First-principles data

compound	symmetry	case	method	remark	result
tantalum carbide TaC	Fm3̄m	isolated [100] wire in vacuum, 0.62 nm in diameter,, 12 atoms per unit cell, composition Ta₆C₆, T = 300 K, transport along the wire axis	PBEsol on rescaled r2SCAN geometries	not checked against measurements	ballistic conductance 3.86 G₀; ballistic conductance per cross-sectional area 1.01 ×10¹⁵ S/m²; ratio to the bulk's ballistic conductance per area 1.06; ratio to the bulk's conductivity (at the same constant relaxation time) 0.666
Au-Al compound AuAl₂	Fm3̄m	isolated [100] wire in vacuum, 0.48 nm in diameter,, 6 atoms per unit cell, composition Al₄Au₂, T = 300 K, transport along the wire axis	PBEsol + non-self-consistent spin-orbit coupling on rescaled r2SCAN geometries	not checked against measurements	ballistic conductance (Fermi level shifted by -0.2 eV) 1.91 G₀; ballistic conductance (Fermi level shifted by -0.1 eV) 1.53 G₀; ballistic conductance (Fermi level shifted by +0.1 eV) 0.940 G₀; ballistic conductance (Fermi level shifted by +0.2 eV) 1.41 G₀
OsSi	Pm-3m	free-standing 0.57 nm diameter [100] nanowire, 6 atoms per repeat, as Os3Si3, 300 K, current along the wire	PBEsol + non-self-consistent spin-orbit coupling on rescaled r2SCAN geometries	not checked against measurements; functionals differ widely on its moments; its moments gain little, and may vanish with more k-points; run without spin, though it may be magnetic	ballistic conductance (Fermi level shifted by -0.2 eV) 2.13 G₀; ballistic conductance (Fermi level shifted by -0.1 eV) 2.07 G₀; ballistic conductance (Fermi level shifted by +0.1 eV) 4.10 G₀; ballistic conductance (Fermi level shifted by +0.2 eV) 4.72 G₀
zirconium silicide ZrSi₂	Cmcm	isolated [001] wire in vacuum, 1.32 nm in diameter,, 30 atoms per unit cell, composition Zr₁₀Si₂₀, T = 300 K, transport along the wire axis	PBEsol + non-self-consistent spin-orbit coupling on rescaled r2SCAN geometries	not checked against measurements	ballistic conductance (Fermi level shifted by -0.2 eV) 4.81 G₀; ballistic conductance (Fermi level shifted by -0.1 eV) 4.11 G₀; ballistic conductance (Fermi level shifted by +0.1 eV) 5.47 G₀; ballistic conductance (Fermi level shifted by +0.2 eV) 6.94 G₀
Ti	P63/mmc	free-standing 0.78 nm diameter [10-10] nanowire, 14 atoms per repeat, 300 K, current along the wire	PBEsol on rescaled r2SCAN geometries	not checked against measurements; partly reconstructed from the ideal cut; a lower magnetic state may have been missed; functionals differ widely on its moments	ballistic conductance (Fermi level shifted by -0.2 eV) 7.37 G₀; ballistic conductance (Fermi level shifted by -0.1 eV) 5.99 G₀; ballistic conductance (Fermi level shifted by +0.1 eV) 5.15 G₀; ballistic conductance (Fermi level shifted by +0.2 eV) 5.80 G₀
Al-Ir compound Al₃Ir	P6₃/mmc	isolated [101̄0] wire in vacuum, 0.56 nm in diameter,, 12 atoms per unit cell, composition Al₉Ir₃, T = 300 K, transport along the wire axis	PBEsol on rescaled r2SCAN geometries	not checked against measurements; partly reconstructed from the ideal cut; gapped, so only thermal carriers conduct and the value is very unsure	ballistic conductance 0.230 G₀; ballistic conductance per cross-sectional area 0.0720 ×10¹⁵ S/m²; ratio to the bulk's ballistic conductance per area 0.272; ratio to the bulk's conductivity (at the same constant relaxation time) 0.0493